Computed values

Calculations on C10H10Cl4MnN2 in C2/c with r²SCAN+rVV10 yield a bulk over shear modulus of 3.17, a longitudinal sound speed of 4.50 km/s, a transverse sound speed of 2.12 km/s, a mean sound speed of 2.39 km/s, a Debye temperature of 318 K and a minimum lattice thermal conductivity of 0.98 W/(m K).

With r²SCAN shifted to the HSE06 gap with spin–orbit coupling, we obtain for I4Na2RbTl in P2/m a refractive index at 589 nm (at 4° from a) of 2.04, a refractive index at 589 nm (along b) of 2.04 and a refractive index at 589 nm (nearly perpendicular to the ab plane) of 2.11.